| formula | system | functional | remark | mean adsorption energy per N atom (N taken from gaseous NH3 minus 3/2 H2, negative if exothermic) [eV] |
|---|---|---|---|---|
| a layer of atomic N on the Al-terminated RuAl(100) surface | 5.6 N atoms/nm² | rev-vdW-DF2 | this method missed its lab check on pure metals | 0.16 |